HgCd2 (I4/mmm), (001) surface, 17.3 Å film; DFT-LDA (remark: doubtful); density of states within about 0.2 eV of the Fermi level: 0.458 states/eV per atom
monoclinic La3PSe2 (C2/m, #12), (010) slab, 12.7 Å thick; r2SCAN+SOC; density of states within about 0.2 eV of the Fermi level: 0.514 states/eV per atom
monoclinic PtTa2S2Se4 (C2/m, #12); rev-vdW-DF2; density of states within about 0.2 eV of the Fermi level: 0.173 states/eV per atom
tetragonal MgY3Ir2 (P4/mmm, #123), (101) slab, 9.9 Å thick; HSE03; density of states within about 0.2 eV of the Fermi level: 0.636 states/eV per atom
Au4Ag5In, thin (100)-oriented layer, thickness ≈ 7 Å, indices referred to the ordered cell, Cu substituted for the outermost Ag; DFT-LDA (remark: doubtful); density of states within about 0.2 eV of the Fermi level: 0.303 states/eV per atom
Se (Pm-3m), (111) surface, 12.9 Å film; DFT-LDA (remark: doubtful); density of states within about 0.2 eV of the Fermi level: 0.439 states/eV per atom
rhombohedral TiCoSi4 (R-3m, #166), (11-20) slab, 9.0 Å thick; r2SCAN meta-GGA; density of states within about 0.2 eV of the Fermi level: 0.485 states/eV per atom
tetragonal Sr2AlO4 (I4/mmm, #139); r2SCAN meta-GGA; density of states within about 0.2 eV of the Fermi level: 1.029 states/eV per atom
CdI2-type titanium ditelluride, two-dimensional crystal, 2 ML; r2SCAN+D3(BJ); density of states within about 0.2 eV of the Fermi level: 0.397 states/eV per atom
AuCu3In (Imma), (100) surface, 8.2 Å film; DFT (PBEsol); density of states within about 0.2 eV of the Fermi level: 0.337 states/eV per atom
monoclinic In5Sn6 (C2/m, #12), (110) slab, 16.2 Å thick; HSE06 hybrid DFT; density of states within about 0.2 eV of the Fermi level: 0.406 states/eV per atom
La6Ag5Al (Cmmm), (010) surface, 8.0 Å film; DFT (PBEsol); density of states within about 0.2 eV of the Fermi level: 1.058 states/eV per atom
trigonal Y2ZrZn3 (P-3m1, #164), (10-10) slab, 16.8 Å thick; AM05; density of states within about 0.2 eV of the Fermi level: 1.040 states/eV per atom
NbRh4Al5 (P4/mmm), (110) surface, 4.2 Å film; r2SCAN+D3(BJ) (remark: doubtful: the k-mesh, or the interpolation on it, may be too coarse); density of states within about 0.2 eV of the Fermi level: 0.430 states/eV per atom
rhombohedral Ba2PtGa (R3m, #160), (11-20) slab, 6.7 Å thick; rev-vdW-DF2; density of states within about 0.2 eV of the Fermi level: 1.084 states/eV per atom
rhombohedral V2CS (R-3m, #166), (11-20) slab, 4.6 Å thick; DFT (PBEsol); density of states within about 0.2 eV of the Fermi level: 0.783 states/eV per atom